AlB3N4 [Imm2, orthorhombic] by GFN1-xTB (tight binding) (remark: doubtful: it relaxed to a cell whose proportions differ from the given one's by over 8%) -> computed Eg (direct) 1.391 eV